Simulation summary

Formula	Space group	Case	Theory	Remark	Result	lab value
B6P5N	P31m	-	PET-MAD-S 1.6 (machine-learned potential)	-	volume 11 A^3/atom	-
tetragonal As1 Si1 Ta1	P4/nmm	(100) surface plane, 7.0 Å thick layer	PBE	-	vacuum work function 4.3 eV	-
orthorhombic Na3 Sb1	Cmcm	tin atom occupying an antimony lattice site, -1.2% (11-20) epitaxial strain, dopant fraction 1/8	PET-OMat-S+D3(BJ) (machine-learned potential)	-	ΔE_sub 1.4 eV	-
Se1 Sn1 Te1	-	two-dimensional crystal	PBE	-	DOS near EF (about ±0.4 eV) 0.285 states/eV per atom	-
Fe2Ni	Cmme	(110) surface, 3.5 Å film	r2SCAN	-	magnetic moment 2.2 μ_B/atom	-
monoclinic O2 Si1	Cc	(010) surface plane, 4.3 Å thick layer	WC	-	IP 8.3 eV	O2 Si1 (amorphous): ionisation energy = 9.4 eV
orthorhombic As1 Ga3 N2	Cmc2₁	(010) surface plane, 8.9 Å thick layer	HSE03	-	calculated band-gap energy 1.9 eV	-
trigonal Mo1 Nb1 S8 W2	P3m1	neutral sulfur monovacancy (site 5 of 8), 36-atom supercell	rev-vdW-DF2	-	DOS near EF (about ±0.4 eV) 0.255 states/eV per atom	-
orthorhombic Ga1 N3 Sc2	Immm	(010) surface plane, 4.5 Å thick layer	r2SCAN	-	conduction band minimum below the vacuum level 2.3 eV	-
CdCl2-type CoCl₂	-	two-dimensional crystal, 1-layer	r2SCAN+rVV10	-	IP 6.9 eV	-
As2 Ni1	-	(111)-oriented film, approx. thickness 10 Å, Bi instead of the outermost As	PBE	-	vacuum work function 3.9 eV	-
Föppl-structure LiO	-	(11-20) surface plane, 6.3 Å thick layer	PW91	-	IP 4.4 eV	-
trigonal Mo2 N5 Ta1 W2	P3m1	neutral tungsten monovacancy (site 1 of 2), 40-atom cell, chemical potentials of the pure elements	PBE	-	energy of formation -1.7 eV	-
TiMoN2	P3m1	-	WC	-	spin polarization near the Fermi level -2.42 %	-
trigonal C4 Mo1 N4 Ti4 W3	P3m1	-	PBE	-	D_calc 9.490 g/cc; average nearest-neighbor distance ⟨dNN⟩ 2.173 angstrom; unit cell dimension a 5.830 angstrom; c 5.605 angstrom; mean bond length at the W site for 6-fold coordination 2.163 angstrom; mean bond length at the Mo site for 6-fold coordination 2.171 angstrom	-
zinc-blende Si₀.₅Ge₀.₅	-	(110) surface plane, H-terminated 9.8 Å slab	PBEsol	-	calculated band-gap energy 1.0 eV	Si0.5Ge0.5 (alloy, amorphous): optical gap = 1.43 eV (film, hydrogenated a-Si,Ge:H, about 50 at.% Ge, magnetron sputtered, Tauc plot)
rhombohedral Cd1 Mn1 S1 Se1	R3m	-	SevenNet-l3i5 (machine-learned potential)	not the ground state	bulk elastic modulus 66 GPa	-
cubic F6 Rb2 Si1	Fm-3m	-	PBE	-	calculated minimum vertical band gap 6.953 eV	-
MoO₃-II	P2₁/m	two-dimensional crystal, 1-layer	LDA	-	conduction band minimum below the vacuum level 7.2 eV	MoO3 (Pnma): electron affinity = 6.4 eV
pyrite CoS₂	-	(001) surface plane, 8.1 Å thick layer	PBE	-	magnetic moment 0.1 μ_B/atom	-
rock-salt SrS	Fm-3m	-	PBEsol	-	low-frequency dielectric constant 12	static permittivity = 9.4
cubic Cu1 Ni1 Pt1	F-43m	neutral copper monovacancy, 24-atom cell, chemical potentials of the pure elements	rSCAN	doubtful: it includes the strain energy of another functional's geometry	energy of formation -1.6 eV	-
HfTi4N5	C2/m	-	PBEsol	-	unit cell dimension a 10.02 angstrom; b lattice parameter 3.026 angstrom; c 7.400 angstrom	-
orthorhombic ordered W₀.₅Mo₀.₅	Cmmm	(100) surface plane, 9.4 Å thick layer	PBEsol	-	vacuum work function 4.1 eV	-